compound	system	theory	remark	solution energy (taking up bixbyite Lu2O3 and giving off monoclinic ZrO2) [eV per Lu]
slab model of the tetragonal ZrO₂ (101) surface (P42/nmc, free-standing, 6 cation layers)	indexed on a 3.6 × 3.6 × 5.2 Å cell, bare, doped with 2 Lu for Zr and 1 O vacancy per 45 Å² cell, dopants in the outermost cation layer	one-shot HSE06 on r2SCAN+rVV10 orbitals and geometries	not checked against measurements	-0.466